PBEsol gives a neutral Co-site vacancy in NiCoSi4 (space group R-3m, rhombohedral) (24 atoms per supercell) a mean outward relaxation of the nearest neighbours around the defect of -0.045 Å and a maximum host-atom displacement Δr_max of 0.122 Å. PET-MAD-S 1.6 (machine-learned potential) predicts that a neutral Ti antisite on the Zr site (site 2 of 2) in Ti2Zr2HfN5 (space group Cm, monoclinic) (30-atom simulation cell, with respect to the elemental phases) has an E_f of 0.03 eV. LDA gives a neutral Ti vacancy (site 1 of 3) in ZrTi5N6 (space group P-3m1) (48-atom cell, from the pure elements) (remark: doubtful: it includes the strain energy of another functional's geometry) an E_f of 4.53 eV. PBEsol predicts that the (100) facet of rutile GeO2 (space group P42/mnm, tetragonal) (film thickness 4.4 Å) has an ionisation energy of 8.60 eV. PBE predicts that Al2GaInO6 (space group Cm, monoclinic) has a volume per atom of 11.2 Å³ per atom. LDA predicts that a neutral Se antisite on the Mo site in WMoSe4 (space group P-3m1, trigonal) (36-atom simulation cell, with respect to the elemental phases) (remark: doubtful: it includes the strain energy of another functional's geometry) has an E_f of 4.82 eV. PBEsol gives a neutral C-site vacancy in zinc blende HfC (32 atoms per supercell) a mean outward relaxation of the nearest neighbours around the defect of -0.022 Å and a maximum host-atom displacement Δr_max of 0.043 Å. LDA predicts that neutral C in an interstitial position in C11b MoSi2 (27-atom supercell, Si-rich conditions) (remark: doubtful: it includes the strain energy of another functional's geometry) has an E_f of 4.25 eV. PBEsol gives Ti2SiGe (space group Pm, monoclinic) a lattice parameter along the a axis of 7.523 Å, a lattice parameter b of 3.623 Å and a lattice constant c of 8.804 Å. PBE+D3 predicts that a neutral In-site vacancy in Ga2InN3 (space group P63mc, hexagonal) (36-atom simulation cell, with respect to the elemental phases) (remark: doubtful: it includes the strain energy of another functional's geometry) has an E_f of 5.90 eV. MACE-MPA-0 (machine-learned potential) predicts that the (010) facet of AlGaScN3 (space group Imm2, orthorhombic) (film thickness 8.7 Å) has a specific surface energy of 0.89 J/m2. MACE-MPA-0 (machine-learned potential) gives TiHfSi4 (space group F222, orthorhombic) a bulk modulus B0 of 154 GPa. PBEsol predicts that the (100) surface of Sr2ZrTiO6 (space group I4/m) (8.4 Å film) has an ionisation energy of 6.09 eV. PBE0@PBE gives Ge3Si (space group P63mc, hexagonal) a computed max. energy gap near EF of 1.541 eV and a computed E_LUMO − E_HOMO of 1.541 eV. HSE06@PBE gives the (110) facet of AlGa2As3 (space group Cmc21, orthorhombic) (film thickness 11.8 Å) a computed Eg^dir of 2.088 eV. PW91 gives Fe2Co6PdPtNi6 (space group I-42m) (remark: doubtful: it includes the strain energy of another functional's geometry) a FeCo3PtNi3–FeCo3PdNi3 mixing energy (P-4m2 endmembers as reference) of -2.143 meV per atom.